Calculated properties

Crystal, Symmetry, Functional, Volume of the MLFF-optimized structure without DFT optimization [Å³/atom], "E_f (MLIP energy and geometry, not DFT-relaxed) [eV per atom]", "ΔE_MLIP vs. competing phases (MLIP-relaxed, not DFT-relaxed) [meV atom⁻¹]"
AlSeSi2Ti2, Cmcm, "a learned potential, on a structure that the potential relaxed and DFT didn't", 15.56, -0.666, 106
GaInPd2, P4/mmm, "a learned potential, on a structure that the potential relaxed and DFT didn't", 15.60, -0.650, 42
Au2SiTe4Zn, I-42m, "a learned potential, on a structure that the potential relaxed and DFT didn't", 28.38, -0.085, 104
GaIO6Zn, P2, "a learned potential, on a structure that the potential relaxed and DFT didn't", 10.53, -1.205, 7
C10Ta9, P4/m, "a learned potential, on a structure that the potential relaxed and DFT didn't", 11.44, -0.541, 157
As2CsRu4Si2, P4/mmm, "a learned potential, on a structure that the potential relaxed and DFT didn't", 18.50, -0.391, 132
Tb2MgNi2, R-3, "a learned potential, on a structure that the potential relaxed and DFT didn't", 20.23, -0.294, 72
Ta3Ni4B4, Immm, "a learned potential, on a structure that the potential relaxed and DFT didn't", 10.40, -0.480, 114
Be17Mg2, R-3m, "a learned potential, on a structure that the potential relaxed and DFT didn't", 9.27, 0.060, 60
Al8TaTi3, I4/mmm, "a learned potential, on a structure that the potential relaxed and DFT didn't", 15.94, -0.329, 73
NaZr4O4, P2/m, "a learned potential, on a structure that the potential relaxed and DFT didn't", 16.41, -2.356, 242
Be2Te4Zr, R-3m, "a learned potential, on a structure that the potential relaxed and DFT didn't", 25.49, -0.620, 129
LuTe3, Cm, "a learned potential, on a structure that the potential relaxed and DFT didn't", 32.77, -0.851, 138
C5Mo4Ti, Amm2, "a learned potential, on a structure that the potential relaxed and DFT didn't", 10.28, -0.127, 220
GeTe2Ti2, R-3m, "a learned potential, on a structure that the potential relaxed and DFT didn't", 22.41, -0.661, 66
Nd4P4Te5Zn, I-4, "a learned potential, on a structure that the potential relaxed and DFT didn't", 26.35, -1.045, 205
Ge2KNb2OZr2, P4/nmm, "a learned potential, on a structure that the potential relaxed and DFT didn't", 18.64, -1.104, 120
Bi2Nb5Ru2, I4/mmm, "a learned potential, on a structure that the potential relaxed and DFT didn't", 19.60, -0.086, 110
Rb3YIrO6, R-3c, "a learned potential, on a structure that the potential relaxed and DFT didn't", 17.44, -1.875, 17
BiMo8Tc, P4/nmm, "a learned potential, on a structure that the potential relaxed and DFT didn't", 16.67, 0.040, 40
AuBa6In4P7, P1, "a learned potential, on a structure that the potential relaxed and DFT didn't", 29.60, -0.867, 88
B3BeZr2, R-3, "a learned potential, on a structure that the potential relaxed and DFT didn't", 10.78, -0.872, 8
Al3MoSc2, P63/mmc, "a learned potential, on a structure that the potential relaxed and DFT didn't", 18.05, -0.391, 51
Ca3Y4O9, C2/c, "a learned potential, on a structure that the potential relaxed and DFT didn't", 14.80, -3.586, 145